Within r²SCAN, AuCu$_{2}$Pd$_{6}$Zn$_{3}$ [Cmmm] is found to have a B$_{0}$ of 164 GPa.
AlGaO$_{6}$W [P-31c] was studied in MACE-MPA-0 (machine-learned potential), where its B$_{0}$ equals 184 GPa.
Within MACE-MPA-0 (machine-learned potential), AlC$_{2}$TiV$_{4}$ [P-6m2] is found to have a B$_{0}$ of 204 GPa.
Within PET-MAD-S 1.6+D3(BJ) (machine-learned potential), At$_{6}$F$_{3}$LaLu$_{2}$ [Cm] is found to have a B$_{0}$ of 29 GPa.
ordered BaSe$_{0.2}$S$_{0.6}$Te$_{0.2}$ [Cm] was studied in PBEsol, where its B$_{0}$ equals 41 GPa.
Within PBEsol, ZnGa2SnN4 [I-4] is found to have a B$_{0}$ of 168 GPa.
C$_{4}$GeHf$_{2}$Ti [P3m1] was studied in PBEsol, where its B$_{0}$ equals 159 GPa.
Within PET-OMAD-S (machine-learned potential), HfNb3Mo2N6 [P3m1] is found to have a B$_{0}$ of 299 GPa.
Mo$_{9}$Ti$_{2}$V [Immm] was studied in PBEsol, where its B$_{0}$ equals 245 GPa.
Within PBEsol, Mg2Hg2SeTe3 [P-4m2] is found to have a B$_{0}$ of 41 GPa.
CsCl-type CsI [Pm-3m] was studied in LDA, where its B$_{0}$ equals 17 GPa. In experiments on CsI (Pm-3m), the bulk modulus is 12.6 GPa.
CuIn$_{5}$Y [P4/mmm] was studied in HSEsol, where its B$_{0}$ equals 68 GPa.
AlAs$_{3}$BGa [Imm2] was studied in PBEsol+D3(BJ)-ATM, where its B$_{0}$ equals 90 GPa.
Mn$_{2}$PdPt [P4/mmm] was studied in SevenNet-0 (machine-learned potential) (remark: not the ground state), where its B$_{0}$ equals 160 GPa.
Within PBEsol, Ag$_{3}$Ba$_{2}$In [Cm] is found to have a B$_{0}$ of 40 GPa.
Au$_{2}$PtZn [I4/mmm] was studied in PET-OMAD-S (machine-learned potential), where its B$_{0}$ equals 161 GPa.
NiO$_{3}$Sn [R3c] was studied in PBEsol (remark: not the ground state), where its B$_{0}$ equals 188 GPa.
Within HSE06, Ti2GaGe3 [Amm2] is found to have a B$_{0}$ of 124 GPa.
Within r²SCAN, Ga2Al2N3P [Cmm2] is found to have a B$_{0}$ of 158 GPa.
Within PBEsol, CsGaPH [P3m1] is found to have a B$_{0}$ of 39 GPa.
AuTiZn$_{2}$ [Fm-3m] was studied in HSE06, where its B$_{0}$ equals 129 GPa.
Within r²SCAN, beta-O$_{3}$Te (P = 2 GPa) is found to have a B$_{0}$ of 124 GPa.
BrIPdTe [P2$_{1}$/m] was studied in rVV10, where its B$_{0}$ equals 29 GPa.
GeLa$_{2}$Rh [Amm2] was studied in PET-OMat-S (machine-learned potential), where its B$_{0}$ equals 66 GPa.